Simulation summary

Si(100)-(2×1), with one OH and one H on each dimer, and every OH on the same side of the row, reaction O-H* + O-MoO2Cl* → (O)2MoO2* + HCl (later ligand exchange; following O-H* + MoO2Cl2 → O-MoO2Cl* + HCl; the grafted Mo is bonded to one O of the surface), 1.18 nm² cell / ωB97M-V//r²SCAN+rVV10 with a CCSD(T) cluster correction (remark: r2SCAN+rVV10 missed its lab check on barriers) / ΔE‡ 0.92 eV / reverse barrier from the adsorbed products 0.41 eV
amorphous SiO2 with 4.1 OH per nm², reaction O-H* + SiMe3(OMe) → O-SiMe3* + MeOH (SiMe3(OMe) = methoxytrimethylsilane), 1.45 nm² cell / HSE06-D3(BJ)//r²SCAN+rVV10 (remark: r2SCAN+rVV10 missed its lab check on barriers; one patch of a glass that a learned potential made; the slab has a lower form) / activation barrier relative to the adsorbed state 1.54 eV / TS energy relative to separated reactants 0.41 eV